First-principles data

[r²SCAN+rVV10] C5HfN3Zr7 (No. 8) (remark: doubtful: it includes the strain energy of another functional's geometry): energy relative to the composition-weighted average of HfZr7N8 and HfZr7C8 in their C2/m forms = -56.84 meV atom⁻¹